Simulation summary

r2SCAN+rVV10//rev-vdW-DF2 run on MoO2Br2(ads) → MoOBr2(ads) + O(ads) on Mo(321) at an O precoverage of 10.8 nm⁻², in-plane cell area 1.11 nm² (remark: the same calculation in rev-vdW-DF2 missed its lab check on clean surfaces' barriers; the layer rearranges into a higher form than its reference, and a lower one may exist; the barrier may be too high, as the path starts above the reactants' lowest state; the saddle has no imaginary mode on a rigid slab; the surface itself rearranges) finished: reaction barrier measured from the adsorbed reactant = 1.20 eV